Calculated properties

With r²SCAN, we obtain for SrRhCu (C2/m) a main component V<sub>zz</sub> of the EFG tensor at Cu of 3.79 ×10²¹ V/m², a copper electric field gradient (EFG) asymmetry parameter of 0.46, a size of the Cu NMR quadrupolar coupling C<sub>Q</sub> of 20.2 MHz and a highest ν<sub>NQR</sub>(Cu) of 10.4 MHz.
With r²SCAN, we obtain for ytterbium nickel borocarbide (YbNi<sub>2</sub>B<sub>2</sub>C) (I4/mmm) a main component V<sub>zz</sub> of the EFG tensor at Ni of 2.54 ×10²¹ V/m², a nickel electric field gradient (EFG) asymmetry parameter of 0.00, a size of the Ni NMR quadrupolar coupling C<sub>Q</sub> of 9.97 MHz, a highest ν<sub>NQR</sub>(Ni) of 4.98 MHz, a main component V<sub>zz</sub> of the EFG tensor at B of -1.33 ×10²¹ V/m² and a boron electric field gradient (EFG) asymmetry parameter of 0.00.
With r2SCAN+rVV10, we obtain for La<sub>3</sub>Sb<sub>2</sub>Te (P-3m1) a main component V<sub>zz</sub> of the EFG tensor at Sb of 1.43 ×10²¹ V/m², an antimony electric field gradient (EFG) asymmetry parameter of 0.00, a size of the Sb NMR quadrupolar coupling C<sub>Q</sub> of 18.8 MHz, a highest ν<sub>NQR</sub>(Sb) of 5.65 MHz, a main component V<sub>zz</sub> of the EFG tensor at Te of -2.18 ×10²¹ V/m² and a tellurium electric field gradient (EFG) asymmetry parameter of 0.00.
Calculations on HfMn12 (C2) with r²SCAN yield a main component V<sub>zz</sub> of the EFG tensor at Hf of 3.88 ×10²¹ V/m², a hafnium electric field gradient (EFG) asymmetry parameter of 0.85, a size of the Hf NMR quadrupolar coupling C<sub>Q</sub> of 316 MHz and a highest ν<sub>NQR</sub>(Hf) of 62.5 MHz.